First-principles data

| Compound | Symmetry | System | Method | Result |
|---|---|---|---|---|
| Pb6SSe3Te2 | C2/m | - | DFT-PBEsol | bulk modulus B_0 51 GPa |
| ordered Ga0.5Al0.5N | P4/mmm | under uniaxial strain of +3% in the [100] direction | DFT (r2SCAN) | orientation-averaged phonon thermal conductivity at 300 K 19.31 W/m-K; lattice thermal conductivity κ_⊥ (normal to c) at 300 K 19.26 W/m-K; phonon thermal conductivity along the c-axis at 300 K 19.40 W/m-K; orientation-averaged phonon thermal conductivity at 300 K for isotopically pure material 19.42 W/m-K |
| IrMnTe4 | P2/m | - | rVV10 | bulk modulus B_0 46 GPa |
| RaPbSO6 | P312 | - | DFT-PBEsol | bulk modulus B_0 92 GPa |